| formula | space group | case | method | remark | result |
|---|---|---|---|---|---|
| InPRb | C2/m, No. 12 | - | HSE06 | - | formation energy -0.43 eV/atom |
| CoGe4Ir2PtSi4 | P2/m, No. 10 | - | PET-OMat-S (machine-learned potential) | - | bulk modulus 141 GPa |
| AuPd2Ta | Fmmm, No. 69 | - | r2SCAN | - | lattice constant a 5.601 Å; lattice constant b 5.602 Å; lattice constant c 8.052 Å; density 15.53 g/cm³; mean distance to the nearest neighbour 2.801 Å; mean distance from Pd to its 12 nearest neighbours 2.816 Å |
| Ca6MoO8 | I4/mmm, No. 139 | Cu_Ca, 1 out of 12 | PBEsol+SOC | - | density of states within about 0.4 eV of the Fermi level 0.271 states/eV per atom; net spin moment of the cell 2.989 μB; largest spin moment on one atom 1.369 μB; largest orbital moment on one atom, in size 0.166 μB |
| Ga2Mg | - | (0001) slab, thickness ≈ 10 Å, In substituted for the outermost Ga | TASK | doubtful | density of states within about 0.2 eV of the Fermi level 0.291 states/eV per atom |
| VRu2Ni | P4/mmm | - | PBEsol+DMFT | - | largest lasting moment of a d shell in the paramagnet 0.132 μB; largest instantaneous moment of a d shell 1.820 μB; mass enhancement of the quasiparticles 1.244 |
| (001)-oriented CoFe2 surface | Fmmm, No. 69 | 5.9 Å slab | PBEsol | - | density of states within about 0.2 eV of the Fermi level 1.018 states/eV per atom; spin polarisation near the Fermi level -61.85 %; largest spin moment on one atom 2.645 μB |
| Mo5Nb5W2 | C2/m, No. 12 | - | r2SCAN | - | lattice constant a 9.642 Å; lattice constant b 4.524 Å; lattice constant c 9.667 Å |
| Al7RhRu6 | P4/mmm, No. 123 | - | PET-OMat-S (machine-learned potential) | - | formation energy -0.70 eV/atom |
| TbH2O2Cl | P21/m | - | PBEsol | not the ground state | net magnetic moment 1.00 μB/atom |
| As2BiHg4K | P4mm, No. 99 | - | PBEsol | - | volume 27.1 Å³/atom |
| (11-20)-oriented CuTe2Zn surface | P3m1, No. 156 | 6.2 Å slab | PBEsol+D3(BJ) | doubtful: it includes the strain energy of another functional's geometry | surface energy 0.70 J/m2 |
| ScInMnSe3 | Cmcm | Hg substituting for In, 1 in 6 | r2SCAN | not the ground state | density of states within about 0.4 eV of the Fermi level 0.110 states/eV per atom; spin polarisation near the Fermi level 94.04 %; net spin moment of the cell 29 μB; largest spin moment on one atom 4.277 μB |
| HgSeTeZn | P3m1, No. 156 | - | r2SCAN | - | lattice constant a 4.323 Å; lattice constant c 14.35 Å |
| AgBa4Rh2 | I-42d, No. 122 | In_Ag, 1 out of 4 | AM05 | doubtful: it includes the strain energy of another functional's geometry | substitution energy 0.14 eV |
| CuGe4Zr2 | Cmcm, No. 63 | Si_Ge (site 3 of 4), x_Si = 12.5% | PBEsol | - | density of states within about 0.4 eV of the Fermi level 0.294 states/eV per atom |
| (100)-oriented Ge2NiTi surface | P4/nmm, No. 129 | 11.0 Å slab | r2SCAN+rVV10 | - | work function 4.55 eV |
| Al12V | Im-3, No. 204 | Va_Al[0], 52-atom host supercell, Al-rich regime | SevenNet-l3i5 (machine-learned potential) | - | formation energy 0.93 eV |
| AgSbSn | F-43m, No. 216 | - | PBEsol | - | volume 25.5 Å³/atom |
| Al11Co | P-3m1, No. 164 | Al_Co[0], 48-atom host supercell | MS0 | doubtful | net spin moment of the cell 2.069 μB |
| C4TaTi3 | Pm-3m, No. 221 | Ge_C (next to 2 Ta and 4 Ti), 1 out of 16 | rev-vdW-DF2 | doubtful: it includes the strain energy of another functional's geometry | substitution energy 4.01 eV |
| MgTiTa2O8 | C2 | - | DD-RSH-CAM | - | calculated widest gap near the Fermi level 5.713 eV; calculated gap between filled and empty levels 5.713 eV |
| As3PS2Sc6 | C2/m, No. 12 | S_As[0] (site 1 of 2), 36-atom host supercell | r2SCAN | - | density of states within about 0.4 eV of the Fermi level 0.324 states/eV per atom |
| CsVF3 | Pm-3m | neutral Cs vacancy, 40-atom cell | LDA | doubtful | net spin moment of the cell 0.000 μB; largest spin moment on one atom 2.589 μB |
| BaNiSn | P213 | (001) surface, 10.3 Å film | HSE06 | - | work function 2.97 eV |
| Sr2Ir | Fm-3m | - | PBEsol | - | density of states within about 0.2 eV of the Fermi level 0.876 states/eV per atom; mean Fermi velocity 3.621 10⁵ m/s |
| Mn2CoNi | I-4m2 | - | PET-OMat-S (machine-learned potential) | - | lowest optical phonon at the zone centre (negative if imaginary) 192.5 cm⁻¹ |
| In4GaAlP6 | P3m1 | - | MS-B86bl | - | calculated widest gap near the Fermi level 0.988 eV; calculated gap between filled and empty levels 0.988 eV |
| (110)-oriented Cr5W4 surface | I4/mmm, No. 139 | 12.6 Å slab | HSE06 | - | work function 5.06 eV |
| (100)-oriented PSZr surface | P4/nmm, No. 129 | 5.3 Å slab | r2SCAN | - | work function 4.04 eV |
| TaW5Mo | Fmm2 | (100) surface, 7.9 Å film | BEEF-vdW | - | work function 4.40 eV |
| N6NbTi3Zr2 | P3m1, No. 156 | Nb_Ti[0] (site 3 of 3), 48-atom host supercell | r2SCAN | doubtful: the cells may differ in a second way, such as a distortion that only some of them made, so their differences needn't come from the stated change | density of states within about 0.4 eV of the Fermi level 0.375 states/eV per atom |